Computed values

DFT (r2SCAN) predicts that a Ga atom (bonded to 4 O; 3.15 Å from the defect) at an O vacancy holding two H (charge +2; as one H on metal and a hydroxyl; the missing O was bonded to 2 In and 1 Zn; nearest metals In at 2.0 Å, Zn at 2.5 Å, Zn at 2.8 Å, Zn at 3.7 Å and Ga at 4.0 Å) in a-InGaZnO4 at a low density of 4.75 g/cm³ (remark: not checked against measurements; a learned potential made the glass; includes a lasting rearrangement of the glass; without the cell's charged background, about 0.2 eV higher per unit of positive charge; with the core hole its sign may differ) has an initial-state Ga 1s binding-energy shift (relative to its element's mean in the defect-free film) of -0.07 eV and an initial-state Ga 1s binding-energy shift (relative to the same atom without the defect) of 0.04 eV. r²SCAN+rVV10 predicts that a loss peak (mostly the Mo-N stretch of N bonded to Mo and Si) in the infrared difference spectrum (after less before, reacting groups only, field normal to the surface, 20 cm-1 line width) of the step N-MoF5* + NH3 → N-MoF4(NH2)* + HF (earlier: MoF6 binds at N-H and loses F as HF; one surface proton had also moved) on β-Si3N4(0001) with 6.0 NH2 and 6.0 NH per nm² (1.5 nm² cell) (remark: such values missed their lab check in r2SCAN+rVV10; the product may have lower forms) has a harmonic wavenumber of 1106 cm-1.